DFT results

Ca2ZrPt3Ge4 (P-4m2), neutral Pt vacancy (8-fold site), 30-atom cell by r2SCAN+SOC => near-Fermi-level density of states (DOS, window half-width ≈ 0.4 eV) 0.444 states/eV per atom
SrCa2Mg2Ga2 (R-3m), (11-20) surface, 9.7 Å film by r2SCAN meta-GGA => near-Fermi-level density of states (DOS, window half-width ≈ 0.2 eV) 0.502 states/eV per atom
AcHO2 (P21/m), (100) surface, 8.7 Å film by DFT-LDA => ionisation energy 4.72 eV
InAuLu (#157), substitutional Cd on the Au site (Cd_{Au}) (next to 3 In and 6 Lu), sublattice concentration 1/9 by optPBE-vdW (remark: doubtful: it includes the strain energy of another functional's geometry) => ΔE_sub 1.32 eV
Ca2Pd2SnGe3 (Cm) by PET-MAD-S 1.6 (machine-learned potential) => Hill-averaged shear modulus G_H 32.51 GPa, Hill Young's modulus E_H 84.38 GPa, highest Gamma-point phonon wavenumber of the calculated cell 225.8 cm^-1, ΔH_mix relative to CaPdSn2 (Cmcm) and CaPdGe2 (Cmcm) 12.69 meV per atom, Poisson's ratio ν_H in the Hill approximation 0.298, speed of sound (longitudinal, polycrystalline) 4.149 km/s
Ta2Cr2O11 (R-3m) by PET-OMat-S+D3(BJ) (machine-learned potential) => compression modulus 40 GPa
NiRhP (#157), substitutional As on the P site (As_{P}) (3-fold site), sublattice concentration 1/9 by r2SCAN+SOC => near-Fermi-level density of states (DOS, window half-width ≈ 0.4 eV) 0.424 states/eV per atom
Ag2HgSiSe3Te (Cm), (010) surface, 4.2 Å film by HSE06 hybrid DFT => calculated E_g 2.31 eV
Ba2PtCuZn6 (R-3m), Cd substituting for Zn, 1 in 18 by HSE06 hybrid DFT => near-Fermi-level density of states (DOS, window half-width ≈ 0.4 eV) 0.442 states/eV per atom
InZrSc2(100) (#139), 8.8-Å-thick slab by HSE06 hybrid DFT => near-Fermi-level density of states (DOS, window half-width ≈ 0.2 eV) 1.258 states/eV per atom
D019 Ti3Sn (P63/mmc), (10-11) surface, 10.3 Å film by BLYP => work function 3.20 eV
diamond cubic Sn, Al on a lattice site (Al_{Sn}), 12.5% Al doping by DFT-LDA => near-Fermi-level density of states (DOS, window half-width ≈ 0.4 eV) 0.392 states/eV per atom
Au4Ag3Al (P4/mmm) by DFT (PBEsol) => formation energy -0.15 eV/atom
NbTiO4(100) (#51), 7.8-Å-thick slab by r2SCAN meta-GGA => near-Fermi-level density of states (DOS, window half-width ≈ 0.2 eV) 0.171 states/eV per atom, spin polarisation of the electronic states near the Fermi level 99.63 %, maximum spin magnetic moment on a single atom 0.471 μ_B
Pd5Fe(010) (#65), 17.2-Å-thick slab by PBEsol+DMFT => long-time d-shell moment in the paramagnet (maximum over sites) 3.044 μ_B, largest instantaneous d-shell magnetic moment 3.145 μ_B
Hg2CdS3(100) (#119), 6.2-Å-thick slab by optB88-vdW (remark: doubtful: it includes the strain energy of another functional's geometry) => surface energy per unit area 0.46 J/m^2
AlNaP2Se6 (#5) by rVV10 => CBM effective mass 0.25 m_0
Zr2TaSiC4 (P3m1), (11-20) surface, 8.5 Å film by DFT (PBEsol) => work function 3.31 eV
Al2V3Ti5N6 (#156), substitutional Hf on the Ti site (Hf_{Ti}) (site 3 of 5), 20% Hf doping by r2SCAN+SOC => near-Fermi-level density of states (DOS, window half-width ≈ 0.4 eV) 0.505 states/eV per atom
ordered Rb2KAs0.25P0.75 (#44) by SG4 => formation energy -0.15 eV/atom
Ca2TiIr3 (P63/mmc), Mn substituting for Ti, 1 in 6 by mTASK => near-Fermi-level density of states (DOS, window half-width ≈ 0.4 eV) 0.584 states/eV per atom, spin polarisation of the electronic states near the Fermi level -2.77 %, total spin moment per cell 4.152 μ_B, maximum spin magnetic moment on a single atom 3.996 μ_B
IrRuMo4WTa (#25) by optB88-vdW (remark: doubtful: it includes the strain energy of another functional's geometry) => ΔH_mix relative to W2Mo4RuIr (Pmmm) and Ta2Mo4RuIr (Pmmm) -2.977 meV per atom
Pt3CaB (#187), neutral O at an interstitial site (O_{i}), 30-site supercell, all Δμ = 0 relative to the elemental phases by r2SCAN meta-GGA => ΔE_f -0.57 eV
Zn4Cd3S3Te4 (#160), substitutional Se on the S site (Se_{S}) (site 2 of 3), sublattice concentration 1/9 by CAM-B3LYP => calculated largest gap near E_F 3.168 eV, calculated HOMO-LUMO energy gap ΔE_HL 3.168 eV